Calculations on WLiNa2O3F3 in #146 with PET-MAD-S 1.6 (machine-learned potential) yield a G_Hill of 28.00 GPa, a VRH-averaged elastic modulus E of 71.62 GPa, an elastic stiffness coefficient c11 of 93.30 GPa, an elastic stiffness coefficient c12 of 32.52 GPa, an elastic stiffness coefficient c13 of 35.46 GPa and an elastic stiffness coefficient c33 of 92.20 GPa.